- In₈AlGaAs₁₀ (No. 8), +2% uniaxial strain along [010]: r²SCAN maximum distance from As to its first-shell neighbors 2.664 Å, average lateral strain -0.540 %
- W₂Mo₂P₅As₃ (No. 8), at 3 GPa: r²SCAN maximum distance from As to its first-shell neighbors 2.596 Å, relative change in volume ΔV/V_0 -1.642 %
- Cu3As2O8 (P-1), -0.75% uniaxial strain along [100]: HSE06 (remark: not the ground state) maximum distance from As to its first-shell neighbors 1.715 Å, average lateral strain 0.253 %
- tungsten diarsenide (WAs₂) (No. 12), +1.2% biaxial strain in the (100) plane: r²SCAN maximum distance from As to its first-shell neighbors 2.969 Å, lattice strain Δd/d_0 of the (100) planes -0.791 %
- Mg₄SiGe₃P₂As₆ (No. 1), +0.75% uniaxial strain along [001]: r²SCAN maximum distance from As to its first-shell neighbors 2.646 Å, average lateral strain -0.250 %
- GaAlPAs (Pmm2), -1% biaxial strain in the (001) plane: PBEsol maximum distance from As to its first-shell neighbors 2.431 Å, lattice strain Δd/d_0 of the (001) planes 0.957 %
- Y₆As₂Sb₃Bi (No. 12), -1.5% biaxial strain in the (001) plane: r²SCAN maximum distance from As to its first-shell neighbors 2.974 Å, lattice strain Δd/d_0 of the (001) planes 1.096 %
- B₆As₅Sb (No. 8), +2% biaxial strain in the (001) plane: HSE06 maximum distance from As to its first-shell neighbors 2.152 Å, lattice strain Δd/d_0 of the (001) planes -0.899 %